harmonic transition-state theory on RPBE//rev-vdW-DF2 predicts that the elementary step Si2H6* → SiH3SiH2* + H* on O-covered Ru(0001) with 5.9 preadsorbed O atoms per nm² (simulation cell of 1.02 nm² in the surface plane) (remark: an adsorbate has partly split; it may split as it lands) has a log10 k_fwd (s⁻¹) at 200 °C of 12.8, a log10 k_fwd (s⁻¹) at 300 °C of 12.9 and a log10 k_fwd (s⁻¹) at 400 °C of 12.9.

harmonic transition-state theory on optB88-vdW//rev-vdW-DF2 predicts that the reaction cyclo[CH2CH2CH2CH2CH2CH]* → cyclo[CH2CH2CH2CH2CHCH]* + H* on Mo(110) (remark: the same calculation in rev-vdW-DF2 missed its lab check on barriers) has a log10 k_fwd (s⁻¹) at 200 °C of 10.5, a log10 k_fwd (s⁻¹) at 300 °C of 10.9, a log10 k_fwd (s⁻¹) at 400 °C of 11.2 and a log10 of the reverse rate constant in s⁻¹ at 300 °C, per site at unit coverages of 4.5.

harmonic transition-state theory on RPBE//rev-vdW-DF2 predicts that the reaction CCHCHCHC* → CCHCHCC* + H* on Al/Ni-terminated NiAl(110) precovered with 8.5 O per nm² (0.94 nm² cell) (remark: the layer rearranges into a higher form than its reference, and a lower one may exist; the surface itself rearranges) has a log10 k_fwd (s⁻¹) at 200 °C of -14.6, a log10 k_fwd (s⁻¹) at 300 °C of -9.7, a log10 k_fwd (s⁻¹) at 400 °C of -6.2 and a log10 of the reverse rate constant in s⁻¹ at 300 °C, per site at unit coverages of 3.0.

harmonic transition-state theory on optB88-vdW//rev-vdW-DF2 predicts that the reaction Ir(MeCp)(cod)* + O* → Ir(cyclo[CCH2CH2CHCHCH2CH2CH])(MeCp)* + OH* on Ir(211) (cod: 1,5-cyclooctadiene) (remark: the same calculation in rev-vdW-DF2 missed its lab check on barriers) has a lg(k_f/s⁻¹) at 200 °C, site-normalised, unit coverages of -5.0, a lg(k_f/s⁻¹) at 300 °C, site-normalised, unit coverages of -2.0, a lg(k_f/s⁻¹) at 400 °C, site-normalised, unit coverages of 0.1 and a log10 of the reverse rate constant in s⁻¹ at 300 °C, per site at unit coverages of -11.9.

harmonic transition-state theory on optB88-vdW//rev-vdW-DF2 gives the reaction Rh(acac)3* → Rh(CH3C(O)CHC(CH2)O)(acac)2* + H* on Rh(111) precovered with 10.2 Si per nm² (1.57 nm² cell, acac: acetylacetonate) (remark: the same calculation in rev-vdW-DF2 missed its lab check on clean surfaces' barriers; the barrier may be too high, as the path starts above the reactants' lowest state; the surface itself rearranges; may be too fast, as any rise to the separated fragments isn't counted) a log10 k_fwd (s⁻¹) at 200 °C of 1.8, a log10 k_fwd (s⁻¹) at 300 °C of 3.5, a log10 k_fwd (s⁻¹) at 400 °C of 4.7 and a log10 of the reactive sticking coefficient at 300 °C of -0.1.

harmonic transition-state theory on r2SCAN+rVV10//rev-vdW-DF2 predicts that *CH4 → *CH3 + *H over Cu(111) (remark: the same calculation in rev-vdW-DF2 missed its lab check on barriers) has a log10 k_fwd (s⁻¹) at 200 °C of -3.1, a log10 k_fwd (s⁻¹) at 300 °C of -0.7, a log10 k_fwd (s⁻¹) at 400 °C of 1.0, a log10 of the reverse rate constant in s⁻¹ at 300 °C, per site at unit coverages of 5.1 and a log10 of the reactive sticking coefficient at 300 °C of -11.8.

harmonic transition-state theory on optB88-vdW//rev-vdW-DF2 gives Cl atom transfer from adsorbed MoOCl3 to the Si-terminated (112) surface of tetragonal MoSi2, leaving MoOCl2* (remark: the same calculation in rev-vdW-DF2 missed its lab check on barriers; it probably has a faster way to split) a log10 k_fwd (s⁻¹) at 200 °C of 12.4, a log10 k_fwd (s⁻¹) at 300 °C of 12.4, a log10 k_fwd (s⁻¹) at 400 °C of 12.4, a log10 of the reverse rate constant in s⁻¹ at 300 °C, per site at unit coverages of 3.9 and a log10 of the reactive sticking coefficient at 300 °C of 0.0.

harmonic transition-state theory on rev-vdW-DF2 gives the reaction Ni(iPr-amd)2* → Ni(iPr-amd)* + iPr-amd* on Ni-terminated δ-Ni2Si(100) (axes b < a < c) (iPr-amd: N,N'-diisopropylacetamidinate) (remark: this method missed its lab check on barriers; DFT didn't follow the whole path) a log10 k_fwd (s⁻¹) at 200 °C of 7.5, a log10 k_fwd (s⁻¹) at 300 °C of 8.6, a log10 k_fwd (s⁻¹) at 400 °C of 9.4, a log10 of the reverse rate constant in s⁻¹ at 300 °C, per site at unit coverages of -7.8 and a log10 of the reactive sticking coefficient at 300 °C of 0.0.